First-principles data

ordered InSe0.5S0.5, sheet by HSE06@PBE (remark: doubtful) => valence band maximum below the vacuum level 6.78 eV
AlB3N2P2, sheet, +3% biaxial strain in its plane by SCAN (remark: doubtful) => valence band maximum below the vacuum level 5.89 eV
ordered Sn0.5Ge0.5O2, sheet, -0.8% uniaxial strain along the shortest lattice vector by rSCAN => valence band maximum below the vacuum level 8.97 eV
HgGeS2, sheet by r2SCAN+rVV10 (remark: doubtful) => valence band maximum below the vacuum level 6.01 eV
ZrPtS2Se2, sheet by PBE (remark: doubtful) => valence band maximum below the vacuum level 5.89 eV
PbMgO2, sheet by PBE0@PBE => valence band maximum below the vacuum level 5.63 eV
arsenic telluride, sheet, biaxial strain ε_∥ = +4.8% by PBE => valence band maximum below the vacuum level 5.11 eV
tungsten disulfide, sheet by PBEsol => valence band maximum below the vacuum level 5.74 eV
In4N3Cl3, sheet by PBE (remark: doubtful) => valence band maximum below the vacuum level 5.94 eV
scandium indium telluride ScInTe3, sheet by RPBE (remark: doubtful) => valence band maximum below the vacuum level 4.29 eV
SnSiS2Se2, sheet, biaxial strain ε_∥ = +3% by PBEsol (remark: doubtful) => valence band maximum below the vacuum level 6.26 eV
SnO, sheet, +2% uniaxial strain in its plane, at right angles to a shortest lattice vector by HSE06@PBE => valence band maximum below the vacuum level 6.01 eV
germanium selenide, sheet, ε_xx = +4.8%, other strain components zero, x ∥ shortest lattice vector by PBEsol => valence band maximum below the vacuum level 4.66 eV
tin selenide, sheet by WC (remark: doubtful) => valence band maximum below the vacuum level 4.40 eV
BiSbSeTe2, sheet, uniaxial strain of +4.5% in the sheet plane, transverse to the shortest primitive vector by r2SCAN => valence band maximum below the vacuum level 5.37 eV
CdPbO2, sheet by rev-vdW-DF2 (remark: doubtful) => valence band maximum below the vacuum level 4.14 eV
ordered In0.5Ga0.5Te, sheet by r2SCAN+rVV10 (remark: doubtful) => valence band maximum below the vacuum level 5.62 eV
MoSe2, sheet, on the lattice of MoS2 by PW91 => valence band maximum below the vacuum level 5.13 eV
bismuth chloride, sheet by HSEsol => valence band maximum below the vacuum level 8.44 eV
bismuth indium bromide BiInBr6, sheet, biaxial strain ε_∥ = +1.2% by LDA => valence band maximum below the vacuum level 7.00 eV
ordered SnS0.5Se0.5, sheet by PBE => valence band maximum below the vacuum level 4.48 eV
gallium selenide, sheet, at the lattice parameters of GaTe by HSE06 => valence band maximum below the vacuum level 6.16 eV
TlGaSSe, sheet by LDA (remark: doubtful) => valence band maximum below the vacuum level 5.21 eV
WSeTe, sheet by HSE06 (remark: doubtful) => valence band maximum below the vacuum level 5.65 eV
CdTeMoO6, sheet, +1.5% biaxial strain in its plane by LDA => valence band maximum below the vacuum level 8.18 eV
InBr3, sheet by PBEsol => valence band maximum below the vacuum level 7.28 eV
Sb4Se3Te3, sheet, +3% biaxial strain in its plane by HSE06@PBE => valence band maximum below the vacuum level 5.48 eV
Sb2SeTe2, sheet by PW91 => valence band maximum below the vacuum level 5.08 eV
SnAsSe3, sheet, uniaxial strain of +4.8% in the sheet plane, transverse to the shortest primitive vector by LDA => valence band maximum below the vacuum level 5.35 eV
Bi2SSeTe, sheet, +0.75% biaxial strain in its plane by PBEsol (remark: doubtful) => valence band maximum below the vacuum level 5.93 eV
PtSSe, sheet, biaxial strain ε_∥ = +1.2% by HSE06@PBE (remark: doubtful) => valence band maximum below the vacuum level 6.58 eV
hafnium diselenide, sheet, biaxial strain ε_∥ = -1% by PBEsol => valence band maximum below the vacuum level 6.28 eV